DFT (r2SCAN) gives Sn<sub>3</sub>Zn<sub>3</sub>Ba (No. 166) a volume of 26 Å³/atom.